| Compound | Symmetry | System | Functional | Remark | Result |
|---|---|---|---|---|---|
| wurtzite CdS | P63mc | N on S's site | DD-RSH-CAM | this method missed its lab check on levels | free-to-bound emission linewidth at 300 K (electron capture in charge state 0) 0.51 eV |
| wurtzite AlN | P63mc | Pt on Al's site | hybrid DFT (HSE06) | - | emission bandwidth at 300 K for hole capture by a center of charge -1 0.53 eV |
| YAl3N4 | Cm | ruthenium replacing yttrium (Ru_Y), atomically ordered alloy | DD-RSH-CAM | - | emission bandwidth at 300 K for hole capture by a center of charge 0 0.58 eV |
| molybdenite (MoS2) | P63/mmc | tin replacing sulfur (Sn_S) | DD-RSH-CAM | - | free-to-bound emission linewidth at 300 K (electron capture in charge state 0) 0.21 eV |
| rutile GeO2 | P42/mnm | phosphorus replacing oxygen (P_O) | DD-RSH-CAM | this method missed its lab check on levels | emission bandwidth at 300 K for hole capture by a center of charge -1 0.67 eV |
| cristobalite-like GeSe2 | I-42d | arsenic replacing germanium (As_Ge) | DD-RSH-CAM | a charge may not be stable; this method missed its lab check on levels | emission bandwidth at 300 K for hole capture by a center of charge 0 0.45 eV |
| HfO2 | Pca21 | ruthenium replacing hafnium (Ru_Hf) | DD-RSH-CAM | - | free-to-bound emission linewidth at 300 K (electron capture in charge state 0) 0.67 eV |
| bixbyite Y2O3 | - | interstitial molybdenum atom (Mo_i) | hybrid DFT (HSE06) | a lower state may be missing; this method missed its lab check on levels | emission bandwidth at 300 K for hole capture by a center of charge +2 0.63 eV |
| diamond (C) | - | copper on a lattice site (Cu_C) | DD-RSH-CAM | this method missed its lab check on levels | emission bandwidth at 300 K for hole capture by a center of charge -1 0.34 eV |
| InAl7N8 | Cm | interstitial Cr, an ordered alloy | hybrid DFT (HSE06) | a lower state may be missing; this method missed its lab check on levels | free-to-bound emission linewidth at 300 K (electron capture in charge state +3) 0.68 eV |
| B-Nb2O5 | C2/c | interstitial B | DD-RSH-CAM | a lower state may be missing; this method missed its lab check on levels | emission bandwidth at 300 K for hole capture by a center of charge +2 0.72 eV |
| periclase (MgO) | - | palladium replacing magnesium (Pd_Mg) | hybrid DFT (HSE06) | - | emission bandwidth at 300 K for hole capture by a center of charge -1 0.78 eV |